Calculated properties

## Sn3Ge2S5Se5 (Cm), two-dimensional crystal, 1L
HSE06+D3(BJ) results
remark: doubtful
ionization potential (IP): 6.40 eV

## SrCuInSe3 (P21/m), (010)-oriented surface, d_slab = 6.1 Å
GGA-PBEsol results
ionization potential (IP): 4.38 eV

## Hf2TiS2Se4 (C2/m), two-dimensional crystal, 1L
rVV10 results
ionization potential (IP): 5.67 eV

## SrAuP (P213), (001)-oriented surface, d_slab = 9.8 Å
r²SCAN results
ionization potential (IP): 3.77 eV

## HfS2, two-dimensional crystal
WC results
ionization potential (IP): 6.34 eV

## TlCl (Fm-3m), (001)-oriented surface, d_slab = 15.8 Å
HSE06 results
ionization potential (IP): 5.94 eV

## MnRhCl6 (C2), two-dimensional crystal, 1L
MS-PBEl results
ionization potential (IP): 6.55 eV

## Cd3ZnSTe3 (R3m), (11-20)-oriented surface, d_slab = 11.0 Å
HSE06 results
ionization potential (IP): 5.84 eV

## LiO (Pnma), (110)-oriented surface, d_slab = 7.9 Å
r²SCAN results
ionization potential (IP): 4.79 eV

## CdHg2Zn2Se5 (I-4m2), (100) surface, 6.3 Å film
r²SCAN results
ionization potential (IP): 5.60 eV

## CsMo3S3 (P63/m), (0001)-oriented surface, d_slab = 4.4 Å
r2SCAN+rVV10 results
ionization potential (IP): 4.23 eV

## Pb3Sn2Se5 (Immm), (001)-oriented surface, d_slab = 10.7 Å
HSE06 results
ionization potential (IP): 5.00 eV

## RbNaS (P4/nmm), (100)-oriented surface, d_slab = 4.7 Å
HSE06 results
ionization potential (IP): 3.11 eV

## BaCdBiF, (100) slab, ~9 Å thick, indexed on the ordered crystal's axes, outermost Bi replaced by Sb
HSE06 results
ionization potential (IP): 3.16 eV

## YTlGeBr6, (11-20) slab, slab thickness of about 14 Å, surface indexed in the ordered cell
r²SCAN results
ionization potential (IP): 6.74 eV

## RbScTe2 (P63/mmc), (11-20)-oriented surface, d_slab = 10.6 Å
GGA-PBEsol results
ionization potential (IP): 4.09 eV

## HfZrTiS6, two-dimensional crystal
GGA-PBEsol results
ionization potential (IP): 6.12 eV

## Zn2SnGeAs4 (I-4), (100)-oriented surface, d_slab = 8.6 Å
HSEsol results
ionization potential (IP): 5.31 eV

## K3In2Br5 (I4/mmm), (110)-oriented surface, d_slab = 9.8 Å
GGA-PBEsol results
ionization potential (IP): 4.46 eV

## In4AlPSb4 (Imm2), (100) surface, 6.7 Å film
HISS results
remark: doubtful: this k-mesh is coarse for a metal
ionization potential (IP): 5.34 eV

## HgZn2SSe2 (I-4m2), (100)-oriented surface, d_slab = 8.0 Å
N12-SX results
ionization potential (IP): 5.72 eV

## AuGaSe2 (P42/m), (101)-oriented surface, d_slab = 17.6 Å
EV93 results
ionization potential (IP): 5.61 eV

## Cs2Pb2STe2 (C2/m), (010)-oriented surface, d_slab = 10.5 Å
GAM results
ionization potential (IP): 3.44 eV

## LaMnSbO6 (P312), (11-20)-oriented surface, d_slab = 5.1 Å
vdW-DF-cx results
ionization potential (IP): 5.73 eV